| Crystal | Space group | System | Functional | Remark | E_form [eV] |
|---|---|---|---|---|---|
| BeCdHgTe3 | #8 | neutral hydrogen interstitial, vs. pure elements, 36 atoms/cell | MACE-MPA-0 (machine-learned potential) | - | 1.03 |
| Co4PdNi | #187 | neutral palladium vacancy, vs. pure elements, 54 atoms/cell | DFT-r2SCAN | - | 0.88 |
| Pd3Ge | I4/mcm | neutral Pd vacancy (12-fold site), 32-atom cell, Ge-rich | PET-OMat-S (machine-learned potential) | - | 0.75 |
| RuAgSn4 | #69 | neutral silver on the tin site (site 1 of 2), vs. pure elements, 24 atoms/cell | PET-OMAD-S (machine-learned potential) | - | 0.82 |
| Ta5GaSi2 | I4/mcm | neutral Si-on-Ga antisite, 32-atom cell, from the pure elements | DFT-HSE06 | doubtful: it includes the strain energy of another functional's geometry | -0.68 |
| Mg5Pd4In4 | #2 | neutral boron interstitial, vs. pure elements, 26 atoms/cell | mBEEF | doubtful: it includes the strain energy of another functional's geometry | 2.52 |
| CoPtF6 | P-31c | neutral Co vacancy, 48-atom cell, from the pure elements | DFT-r2SCAN | doubtful | 4.98 |
| Sc3Ag4Ge2 | #157 | neutral silver vacancy (9-fold site), vs. pure elements, 27 atoms/cell | OFR2 | doubtful: it includes the strain energy of another functional's geometry | 0.57 |
| Pm2O3 | #164 | neutral promethium self-interstitial, supercell size: 30 atoms, chemical potential limit: O-rich | revTPSS | doubtful: it includes the strain energy of another functional's geometry | 13.32 |
| TlCuMnSe2 | #119 | neutral selenium vacancy, vs. pure elements, 25 atoms/cell | DFT-PBEsol | not the ground state | 2.73 |
| Sr2Pt4NiSi3 | P-4m2 | neutral Si vacancy (5-fold site), 30-atom cell, from the pure elements | r2SCAN+rVV10 | - | 1.95 |
| TlFeF6 | R-3 | neutral F interstitial, 32-atom cell, from the pure elements | DFT-HSE06 | doubtful: it includes the strain energy of another functional's geometry | 1.63 |
| SrPdZnGa | R3m | neutral Pd-on-Ga antisite, 32-atom cell, from the pure elements | DFT-PBEsol | - | -0.14 |
| Cr2RhN | P-6m2 | neutral N-on-Cr antisite, 36-atom cell, from the pure elements | DFT-r2SCAN | - | 3.12 |
| Ti2Ir2Sn | #127 | neutral tin vacancy, vs. pure elements, 30 atoms/cell | DFT-PBEsol | - | 2.59 |
| NbSi4C5 | #119 | neutral carbon vacancy (site 2 of 3), vs. pure elements, 50 atoms/cell | SCAN+rVV10 | doubtful: it includes the strain energy of another functional's geometry | 4.36 |
| Be3HgZn2Te6 | #156 | neutral tellurium vacancy (next to 3 Be and 1 Zn), vs. pure elements, 36 atoms/cell | DFT (LDA) | doubtful: it includes the strain energy of another functional's geometry | 3.99 |
| RhPd12Ag3 | #123 | neutral palladium vacancy (site 4 of 5), vs. pure elements, 32 atoms/cell | MACE-MPA-0 (machine-learned potential) | - | 1.20 |
| YRu2Ga2C | #123 | neutral gallium vacancy, vs. pure elements, 24 atoms/cell | DFT-PBEsol | - | 1.41 |
| SrAgSi | #119 | neutral silicon on the silver site, vs. pure elements, 30 atoms/cell | DFT-HSE06 | doubtful: it includes the strain energy of another functional's geometry | -0.78 |
| Mg2SiTe4 | #121 | neutral silicon on the tellurium site, vs. pure elements, 56 atoms/cell | DFT-r2SCAN | - | 2.77 |
| Ti2PdAl8 | P4/mmm | neutral Ti-on-Pd antisite, 44-atom cell, from the pure elements | rev-vdW-DF2 | doubtful: it includes the strain energy of another functional's geometry | 2.63 |
| K2BaMo2O8 | #166 | neutral oxygen vacancy (2-fold site), vs. pure elements, 26 atoms/cell | AM05 | doubtful: it includes the strain energy of another functional's geometry | 5.06 |
| WB4 | P63/mmc | neutral H interstitial, 40-atom cell, W-rich | DFT-r2SCAN | - | 0.80 |
| SnGe5 | P1 | neutral Ge vacancy (site 9 of 10), 36-atom cell, Ge-rich | DFT-r2SCAN | - | 1.81 |
| LaCuO3 | #74 | neutral oxygen vacancy (5-fold site), vs. pure elements, 40 atoms/cell | DFT-HSE06 | doubtful: it includes the strain energy of another functional's geometry | -0.54 |
| Sr3HfNb2O9 | #123 | neutral strontium vacancy (site 1 of 2), vs. pure elements, 30 atoms/cell | r2SCAN-L | doubtful: it includes the strain energy of another functional's geometry | 2.42 |
| CrRh6Ga | #123 | neutral gallium on the rhodium site (next to 4 Ga and 8 Rh), vs. pure elements, 32 atoms/cell | DFT-PBEsol | - | -0.69 |
| In2Ga2P3As | #6 | neutral phosphorus vacancy (site 6 of 6), vs. pure elements, 32 atoms/cell | DFT-r2SCAN | - | 2.62 |
| Mg2NiAg | P4/mmm | neutral Ag-on-Ni antisite, 32-atom cell, from the pure elements | DFT-HSE06 | doubtful: it includes the strain energy of another functional's geometry | 0.18 |
| CoNi2InSb | #187 | neutral antimony vacancy, vs. pure elements, 30 atoms/cell | PET-OMat-S (machine-learned potential) | - | 1.85 |
| Pb2CdSe2Te | #71 | neutral tellurium vacancy, vs. pure elements, 30 atoms/cell | PET-MAD-S 1.6 (machine-learned potential) | - | 2.28 |